C34H32CoN6O6 in P-1, No. 2
functional: r2SCAN+rVV10
electrons per atom (filled shells, N 2p): 3.1
band centre from the valence band top (filled shells, N 2p): -5.11 eV
electrons per atom (filled shells, H 1s): 0.6
band centre from the valence band top (filled shells, H 1s): -7.01 eV
electrons per atom (filled shells, Co 3d): 7.2
band centre from the valence band top (filled shells, Co 3d): -1.78 eV

triuranium disilicide (U3Si2) in P4/mbm, No. 127
functional: r²SCAN
electrons per atom (filled shells, U 6d): 2.8
band centre from the Fermi level (filled shells, U 6d): -2.04 eV
electrons per atom (filled shells, U 5f): 2.8
band centre from the Fermi level (filled shells, U 5f): -0.66 eV
electrons per atom (filled shells, Si 3p): 2.5
band centre from the Fermi level (filled shells, Si 3p): -2.53 eV

TlCr(SeO4)2 in P-3, No. 147
functional: r²SCAN
electrons per atom (filled shells, Se 4p): 1.4
band centre from the valence band top (filled shells, Se 4p): -6.53 eV
electrons per atom (filled shells, O 2p): 4.9
band centre from the valence band top (filled shells, O 2p): -3.42 eV

Ag4TiS5 in I4, No. 79
functional: r²SCAN
electrons per atom (filled shells, Ag 4d): 9.7
band centre from the valence band top (filled shells, Ag 4d): -3.59 eV
electrons per atom (filled shells, Ti 3d): 2.6
band centre from the valence band top (filled shells, Ti 3d): -2.74 eV
electrons per atom (filled shells, S 3p): 4.8
band centre from the valence band top (filled shells, S 3p): -2.98 eV

Ni15Ge4Si in P4/mmm, No. 123
functional: r²SCAN
electrons per atom (filled shells, Si 3p): 3.0
band centre from the Fermi level (filled shells, Si 3p): -5.11 eV

Ba3PaPu2O9 in C2/m, No. 12
functional: r2SCAN+U
electrons per atom (filled shells, Ba 5p): 5.9
band centre from the valence band top (filled shells, Ba 5p): -13.85 eV
electrons per atom (filled shells, Pa 6d): 1.7
band centre from the valence band top (filled shells, Pa 6d): -5.39 eV
electrons per atom (filled shells, Pa 5f): 1.5
band centre from the valence band top (filled shells, Pa 5f): -4.17 eV

KLiPbSe2 in C2/m, No. 12
functional: r2SCAN+rVV10
electrons per atom (filled shells, K 3p): 6.0
band centre from the valence band top (filled shells, K 3p): -13.57 eV
electrons per atom (filled shells, Pb 6s): 1.9
band centre from the valence band top (filled shells, Pb 6s): -7.10 eV
electrons per atom (filled shells, Pb 6p): 1.7
electrons per atom (filled shells, Se 4p): 5.0

Sc3PdGa in Cmcm, No. 63
functional: r²SCAN
electrons per atom (filled shells, Sc 3d): 1.8
band centre from the Fermi level (filled shells, Sc 3d): -1.68 eV
electrons per atom (filled shells, Pd 4d): 9.3
band centre from the Fermi level (filled shells, Pd 4d): -3.56 eV
electrons per atom (filled shells, Ga 4s): 1.3
band centre from the Fermi level (filled shells, Ga 4s): -6.56 eV

Ta4CuGaC2 in P-6m2, No. 187
functional: r²SCAN
electrons per atom (filled shells, Ga 4p): 2.2
band centre from the Fermi level (filled shells, Ga 4p): -3.65 eV
electrons per atom (filled shells, C 2p): 3.3
band centre from the Fermi level (filled shells, C 2p): -5.34 eV

C16H16O4S in P-1, No. 2
functional: r2SCAN+rVV10
electrons per atom (filled shells, C 2p): 2.7
band centre from the valence band top (filled shells, C 2p): -5.24 eV
electrons per atom (filled shells, H 1s): 0.7
band centre from the valence band top (filled shells, H 1s): -5.53 eV
electrons per atom (filled shells, O 2p): 4.4
band centre from the valence band top (filled shells, O 2p): -4.19 eV

K2MoO3S in C2/m, No. 12
functional: r²SCAN
electrons per atom (filled shells, K 3p): 6.0
band centre from the valence band top (filled shells, K 3p): -12.12 eV
electrons per atom (filled shells, Mo 4d): 3.7
band centre from the valence band top (filled shells, Mo 4d): -4.01 eV
electrons per atom (filled shells, O 2p): 4.8
band centre from the valence band top (filled shells, O 2p): -2.68 eV

CaIn2F8 in C2/m, No. 12
functional: r²SCAN
electrons per atom (filled shells, In 5s): 0.4
band centre from the valence band top (filled shells, In 5s): -4.34 eV
electrons per atom (filled shells, In 5p): 0.5
band centre from the valence band top (filled shells, In 5p): -2.71 eV
electrons per atom (filled shells, F 2p): 5.7
band centre from the valence band top (filled shells, F 2p): -1.55 eV

CsMo3O8 in P-3m1, No. 164
functional: r2SCAN+U
electrons per atom (filled shells, Cs 5p): 6.0
band centre from the valence band top (filled shells, Cs 5p): -7.32 eV
electrons per atom (filled shells, Mo 4d): 3.6
band centre from the valence band top (filled shells, Mo 4d): -4.55 eV
electrons per atom (filled shells, O 2p): 4.8
band centre from the valence band top (filled shells, O 2p): -3.73 eV

AgBi6O4(PO4)4 in P-1
functional: r²SCAN
electrons per atom (filled shells, Ag 4d): 9.4
band centre from the valence band top (filled shells, Ag 4d): -2.58 eV
electrons per atom (filled shells, Bi 6s): 1.8
band centre from the valence band top (filled shells, Bi 6s): -8.06 eV
electrons per atom (filled shells, Bi 6p): 1.3
band centre from the valence band top (filled shells, Bi 6p): -3.84 eV

BaLaAuTeSe2 in Cmcm, No. 63
functional: r2SCAN+rVV10
electrons per atom (filled shells, Ba 5p): 6.0
band centre from the valence band top (filled shells, Ba 5p): -13.29 eV
electrons per atom (filled shells, La 5d): 1.9
electrons per atom (filled shells, La 4f): 0.2
band centre from the valence band top (filled shells, La 4f): -1.33 eV
electrons per atom (filled shells, Au 5d): 9.7

Ir5Zn2GaB2 in P4/mbm, No. 127
functional: r²SCAN
electrons per atom (filled shells, Ir 5d): 8.1
band centre from the Fermi level (filled shells, Ir 5d): -3.25 eV
electrons per atom (filled shells, Zn 3d): 10
band centre from the Fermi level (filled shells, Zn 3d): -7.26 eV
electrons per atom (filled shells, Ga 4s): 1.1
band centre from the Fermi level (filled shells, Ga 4s): -8.04 eV

NiCu2Zn5 in I4/mmm, No. 139
functional: r²SCAN
electrons per atom (filled shells, Ni 3d): 9.1
band centre from the Fermi level (filled shells, Ni 3d): -1.84 eV
electrons per atom (filled shells, Cu 3d): 9.8
band centre from the Fermi level (filled shells, Cu 3d): -3.46 eV
electrons per atom (filled shells, Zn 3d): 10
band centre from the Fermi level (filled shells, Zn 3d): -7.86 eV

Sr8Ag2Si in Cm
functional: r²SCAN
electrons per atom (filled shells, Ag 4d): 9.9
band centre from the Fermi level (filled shells, Ag 4d): -4.92 eV
electrons per atom (filled shells, Si 3p): 4.4
band centre from the Fermi level (filled shells, Si 3p): -1.45 eV

C15H10BrClO in P-1, No. 2
functional: r2SCAN+rVV10
electrons per atom (filled shells, Br 4p): 5.0
band centre from the valence band top (filled shells, Br 4p): -2.30 eV
electrons per atom (filled shells, Cl 3p): 5.1
band centre from the valence band top (filled shells, Cl 3p): -3.19 eV

rock-salt RbF in Fm-3m
functional: r²SCAN
electrons per atom (filled shells, Rb 4p): 6.0
band centre from the valence band top (filled shells, Rb 4p): -7.35 eV
electrons per atom (filled shells, F 2p): 5.8
band centre from the valence band top (filled shells, F 2p): -0.29 eV

MgIn2Sn in P4/mmm, No. 123
functional: r²SCAN
electrons per atom (filled shells, In 5s): 1.3
band centre from the Fermi level (filled shells, In 5s): -4.91 eV
electrons per atom (filled shells, In 5p): 2.1
band centre from the Fermi level (filled shells, In 5p): -3.70 eV
electrons per atom (filled shells, Sn 5s): 1.6
band centre from the Fermi level (filled shells, Sn 5s): -6.75 eV

Ca2Ni3PdAs4 in P-4m2, No. 115
functional: r²SCAN
electrons per atom (filled shells, Ni 3d): 8.9
band centre from the Fermi level (filled shells, Ni 3d): -2.02 eV
electrons per atom (filled shells, Pd 4d): 9.3
band centre from the Fermi level (filled shells, Pd 4d): -3.55 eV
electrons per atom (filled shells, As 4s): 1.7
band centre from the Fermi level (filled shells, As 4s): -11.58 eV

Au5Zn3In in P63/mcm, No. 193
functional: r²SCAN
electrons per atom (filled shells, Au 5d): 9.8
band centre from the Fermi level (filled shells, Au 5d): -4.96 eV
electrons per atom (filled shells, Zn 3d): 10
band centre from the Fermi level (filled shells, Zn 3d): -7.89 eV
electrons per atom (filled shells, In 5s): 1.2
band centre from the Fermi level (filled shells, In 5s): -6.66 eV

GdReH9 in P63/mmc, No. 194
functional: r²SCAN
electrons per atom (filled shells, Gd 5d): 1.8
band centre from the valence band top (filled shells, Gd 5d): -5.36 eV
electrons per atom (filled shells, Gd 4f): 7.1
band centre from the valence band top (filled shells, Gd 4f): -6.43 eV
electrons per atom (filled shells, Re 5d): 6.1
band centre from the valence band top (filled shells, Re 5d): -5.49 eV

SrCaRu2O6 in Pmc21
functional: r²SCAN
electrons per atom (filled shells, Ru 4d): 5.9
band centre from the Fermi level (filled shells, Ru 4d): -4.11 eV
electrons per atom (filled shells, O 2p): 5.0
band centre from the Fermi level (filled shells, O 2p): -4.48 eV

LuAu3Al7 in R-3c, No. 167
functional: r²SCAN
electrons per atom (filled shells, Lu 5d): 2.3
band centre from the Fermi level (filled shells, Lu 5d): -2.67 eV
electrons per atom (filled shells, Lu 4f): 14
band centre from the Fermi level (filled shells, Lu 4f): -5.42 eV
electrons per atom (filled shells, Au 5d): 9.5
band centre from the Fermi level (filled shells, Au 5d): -6.23 eV

Tl2MgNp3O12 in P-1, No. 2
functional: r2SCAN+U
electrons per atom (filled shells, Tl 6s): 1.9
band centre from the valence band top (filled shells, Tl 6s): -3.24 eV
electrons per atom (filled shells, Tl 6p): 0.4
band centre from the valence band top (filled shells, Tl 6p): -2.75 eV
electrons per atom (filled shells, Np 6d): 1.7
band centre from the valence band top (filled shells, Np 6d): -3.67 eV

MoAl6 in Cmcm, No. 63
functional: r²SCAN
electrons per atom (filled shells, Mo 4d): 6.0
band centre from the Fermi level (filled shells, Mo 4d): -2.01 eV
electrons per atom (filled shells, Al 3p): 2.0
band centre from the Fermi level (filled shells, Al 3p): -3.72 eV

Ba4Sb2F in I4/mmm, No. 139
functional: r2SCAN+rVV10
electrons per atom (filled shells, Ba 5p): 6.0
band centre from the Fermi level (filled shells, Ba 5p): -15.10 eV
electrons per atom (filled shells, Sb 5s): 1.8
band centre from the Fermi level (filled shells, Sb 5s): -9.32 eV
electrons per atom (filled shells, Sb 5p): 4.8
band centre from the Fermi level (filled shells, Sb 5p): -2.55 eV

MoPd6Ga in P4/mmm, No. 123
functional: r²SCAN
electrons per atom (filled shells, Ga 4p): 2.0
band centre from the Fermi level (filled shells, Ga 4p): -4.13 eV

Ba2As2TeO9 in P-1, No. 2
functional: r²SCAN
electrons per atom (filled shells, Te 5s): 1.5
band centre from the valence band top (filled shells, Te 5s): -8.24 eV
electrons per atom (filled shells, Te 5p): 1.9
band centre from the valence band top (filled shells, Te 5p): -4.34 eV
electrons per atom (filled shells, O 2p): 5.1
band centre from the valence band top (filled shells, O 2p): -2.17 eV

LiBaAuSe2 in Cmme, No. 67
functional: r2SCAN+rVV10
electrons per atom (filled shells, Ba 5p): 6.0
band centre from the valence band top (filled shells, Ba 5p): -13.52 eV
electrons per atom (filled shells, Au 5d): 9.6
band centre from the valence band top (filled shells, Au 5d): -3.74 eV
electrons per atom (filled shells, Se 4p): 5.2
band centre from the valence band top (filled shells, Se 4p): -2.52 eV